[PBEsol on r2SCAN geometries] Ge on Ta's site in amorphous TaB2, mean over sites (remark: not checked against measurements; a learned potential made the glass; some hops end in hardly any well; only 2 sites gave a value; sites were chosen for an easy hop of the host's atom): ΔQ relative to Ta self-diffusion (ΔEm − Eb, vacancy mechanism, Eb > 0 for attraction) = -2.22 eV
[PBEsol on r2SCAN geometries] amorphous Cu50Ta50 with one Ta atom replaced by P, arithmetic mean over sites (remark: the same calculation in r2SCAN missed its lab check; a learned potential made the glass; some hops differ from the host atom's; only 1 site gave a value; sites were chosen for an easy hop of the host's atom): ΔQ relative to Ta self-diffusion (ΔEm − Eb, vacancy mechanism, Eb > 0 for attraction) = 0.50 eV